Calculated properties

r²SCAN gives Pd2Pt5Al (I4/mmm, tetragonal) an absorption of a small sphere in water (400 to 700 nm) of 12 μm²/μm³ and an absorption of a small sphere in water (700 to 1350 nm) of 2.7 μm²/μm³.
r²SCAN gives RuBiAsO (P4/nmm, tetragonal) an absorption of a small sphere in water (400 to 700 nm) of 14 μm²/μm³ and an absorption of a small sphere in water (700 to 1350 nm) of 3.7 μm²/μm³.
r²SCAN gives Mg2Cu3Ga4 (Fmmm) an absorption of a small sphere in water (400 to 700 nm) of 8.5 μm²/μm³ and an absorption of a small sphere in water (700 to 1350 nm) of 2.5 μm²/μm³.
r²SCAN gives ZrPdAuAl (P6_3mc, hexagonal) an absorption of a small sphere in water (400 to 700 nm) of 11 μm²/μm³ and an absorption of a small sphere in water (700 to 1350 nm) of 6.9 μm²/μm³.
r²SCAN predicts that Ta2Ni3Rh3 (Pmmm, orthorhombic) has an absorption of a small sphere in water (400 to 700 nm) of 6.8 μm²/μm³ and an absorption of a small sphere in water (700 to 1350 nm) of 2.6 μm²/μm³.
r²SCAN gives Y6Ir2Ga (Immm, orthorhombic) an absorption of a small sphere in water (400 to 700 nm) of 17 μm²/μm³ and an absorption of a small sphere in water (700 to 1350 nm) of 5.1 μm²/μm³.
r²SCAN predicts that Nb2V3W2 (C2/m, monoclinic) has an absorption of a small sphere in water (400 to 700 nm) of 12 μm²/μm³ and an absorption of a small sphere in water (700 to 1350 nm) of 4.1 μm²/μm³.
r²SCAN+rVV10 predicts that Rb3Y2ZrS6 (C2/m, monoclinic) has an absorption of a small sphere in water (400 to 700 nm) of 1.9 μm²/μm³ and an absorption of a small sphere in water (700 to 1350 nm) of 2.2 μm²/μm³.
r²SCAN predicts that ScTi2Pd9 (P4/mmm, tetragonal) has an absorption of a small sphere in water (400 to 700 nm) of 8.1 μm²/μm³ and an absorption of a small sphere in water (700 to 1350 nm) of 1.7 μm²/μm³.
r²SCAN predicts that MgPtAgZn (F-43m, cubic) has an absorption of a small sphere in water (400 to 700 nm) of 33 μm²/μm³ and an absorption of a small sphere in water (700 to 1350 nm) of 1.2 μm²/μm³.
r²SCAN+rVV10 predicts that HfBi4 (P4/mcc) has an absorption of a small sphere in water (400 to 700 nm) of 12 μm²/μm³ and an absorption of a small sphere in water (700 to 1350 nm) of 4.3 μm²/μm³.
r²SCAN gives Zr8Pd3Zn (P4/mmm, tetragonal) an absorption of a small sphere in water (400 to 700 nm) of 13 μm²/μm³ and an absorption of a small sphere in water (700 to 1350 nm) of 4.0 μm²/μm³.
r²SCAN predicts that MgRuSi (Fmmm, orthorhombic) has an absorption of a small sphere in water (400 to 700 nm) of 11 μm²/μm³ and an absorption of a small sphere in water (700 to 1350 nm) of 8.5 μm²/μm³.
r²SCAN predicts that PtSb (P21/m) has an absorption of a small sphere in water (400 to 700 nm) of 14 μm²/μm³ and an absorption of a small sphere in water (700 to 1350 nm) of 4.2 μm²/μm³.
r²SCAN gives CoRu3As8 (P2/m, monoclinic) an absorption of a small sphere in water (400 to 700 nm) of 4.5 μm²/μm³ and an absorption of a small sphere in water (700 to 1350 nm) of 1.4 μm²/μm³.
r²SCAN predicts that Ga4Al3 (C2/m, monoclinic) has an absorption of a small sphere in water (400 to 700 nm) of 2.8 μm²/μm³ and an absorption of a small sphere in water (700 to 1350 nm) of 0.78 μm²/μm³.
r²SCAN+rVV10 predicts that K2ZrSnTe4 (P2/m) has an absorption of a small sphere in water (400 to 700 nm) of 10 μm²/μm³ and an absorption of a small sphere in water (700 to 1350 nm) of 4.3 μm²/μm³.
r²SCAN gives ScMg14Zr (P4/mmm, tetragonal) an absorption of a small sphere in water (400 to 700 nm) of 13 μm²/μm³ and an absorption of a small sphere in water (700 to 1350 nm) of 3.1 μm²/μm³.
r²SCAN gives HfAu4Al3 (R-3m, rhombohedral) an absorption of a small sphere in water (400 to 700 nm) of 13 μm²/μm³ and an absorption of a small sphere in water (700 to 1350 nm) of 4.5 μm²/μm³.
r²SCAN predicts that TiCrGe (P-62m, hexagonal) has an absorption of a small sphere in water (400 to 700 nm) of 13 μm²/μm³ and an absorption of a small sphere in water (700 to 1350 nm) of 4.7 μm²/μm³.
r²SCAN predicts that Y2CuP (Amm2, orthorhombic) has an absorption of a small sphere in water (400 to 700 nm) of 15 μm²/μm³ and an absorption of a small sphere in water (700 to 1350 nm) of 7.1 μm²/μm³.
r²SCAN gives Y2PdAl (P4/mmm) an absorption of a small sphere in water (400 to 700 nm) of 20 μm²/μm³ and an absorption of a small sphere in water (700 to 1350 nm) of 8.4 μm²/μm³.
r²SCAN gives Sc8Ge3Se4S (R-3m, rhombohedral) an absorption of a small sphere in water (400 to 700 nm) of 17 μm²/μm³ and an absorption of a small sphere in water (700 to 1350 nm) of 7.1 μm²/μm³.
r²SCAN predicts that MnPd6Pt (Fm-3m, cubic) has an absorption of a small sphere in water (400 to 700 nm) of 18 μm²/μm³ and an absorption of a small sphere in water (700 to 1350 nm) of 3.1 μm²/μm³.